Compound; Case; Method; Remark; Segregation energy from a substitutional site in bulk NiSi (negative if bound) [eV]
Sn substitution for Ni at the (011) TB in MnP-type NiSi; Ni substitutional site, 3.1 Å off the boundary plane, 1 solute/0.66 nm²; r2SCAN meta-GGA; not checked against measurements; -0.19